Calculated properties

## Na3SbSe3 (P213)
G₀W₀@r2SCAN results
calculated excess of the least direct gap over the band gap by G0W0, before the exciton: 0.09 eV

## half-Heusler YPdSb
G0W0 with spin-orbit coupling results
calculated band gap: 0.48 eV

## HfZrW4 (F-43m)
DFT (r2SCAN) results
elongation of the equilibrium shape: 1
flatness of the equilibrium shape: 1
mean surface energy of the equilibrium shape: 3.22 J/m²
formation energy of a 5 nm particle: 0.301 eV per atom
sphericity of the equilibrium shape: 0.98

## Hf2TcRu (Fm-3m)
DFT (r2SCAN) results
formation energy: -0.70 eV/atom

## Sc4PdTe (P2_1/m)
DFT (r2SCAN) results
density: 5.22 g/cm³
energy above competing phases: 27 meV/atom
cohesive energy: 4.51 eV/atom
states at Fermi level: 0.64 per eV per atom

## Ta3Au2N (P4_132)
DFT (r2SCAN) results
density: 17.68 g/cm³
energy above competing phases: 29 meV/atom
cohesive energy: 6.45 eV/atom
states at Fermi level: 0.70 per eV per atom

## KScO2 (R-3m)
r2SCAN+rVV10 results
bulk modulus: 113 GPa

## Hf3C2O (C2/m), N_i center
DFT (r2SCAN) results
remark: with one O atom pushed out of its site, with the framework broken
binding energy of one added N atom: 1.46 eV

## Zr3TiN4 (R-3m)
r2SCAN+rVV10 results
shear modulus: 167 GPa
Young's modulus: 415 GPa

## AlTiN2 (P4/mmm), Va_Al^0 center, aluminum chemical potential at its upper limit
DFT (r2SCAN) results
formation energy: -0.83 eV

## CsMgAlF6 (Imma)
r2SCAN+rVV10 results
bulk modulus: 71 GPa

## Ca48MnGe7O64 (Fm-3m)
DFT (r2SCAN) results
remark: the magnetic order is undecided
largest atomic moment: 2.63 μB
magnetisation: 0.02 T

## EuYIn (P6_3/mmc)
DFT (r2SCAN) results
volume: 30.1 Å³/atom

## In2SnSe4 (Cc)
r2SCAN+rVV10 results
shear modulus: 16 GPa
Young's modulus: 39 GPa

## FeCoSi (P-3m1)
DFT (r2SCAN) results
largest atomic moment: 2.92 μB
magnetisation: 1.09 T
size of the spin polarisation at Fermi level: 100 %
lead of parallel spins over the best other order: 69 meV per magnetic atom

## AgScTe2 (P-3m1)
r2SCAN+rVV10 results
calculated band gap: 0.41 eV

## BaAl3Sn(112) (I4mm)
DFT (r2SCAN) results
surface energy: 0.60 J/m2

## Mg15TaSi16O48 (Cm)
DFT (r2SCAN) results
density: 4.29 g/cm³
energy above competing phases: 293 meV/atom
cohesive energy: 5.81 eV/atom

## Ba24Sr11VO36 (P1)
DFT (r2SCAN) results
remark: the magnetic order is undecided
net magnetic moment: 0.04 μB/atom

## YRu2O6(10-11) (P-31m)
DFT (r2SCAN) results
work function: 5.44 eV

## BaSr3Ti4O12 (I4mm), In_Ti center
the study of a defect (r2SCAN, along one configuration coordinate) results
width of the defect's emission band at half its height, at 300 K: 0.58 eV
defect's Huang-Rhys factor: 14.0

## La2Pt4ZnSi3 (P-4m2)
DFT (r2SCAN) results
density: 10.85 g/cm³
energy above competing phases: -10 meV/atom
cohesive energy: 5.74 eV/atom
states at Fermi level: 0.49 per eV per atom

## ZnIn2SnO6 (R3)
DFT (r2SCAN) results
density: 7.02 g/cm³
energy above competing phases: 40 meV/atom
cohesive energy: 4.40 eV/atom

## BaCuSb (P6_3/mmc)
r2SCAN+rVV10 results
volume: 28.7 Å³/atom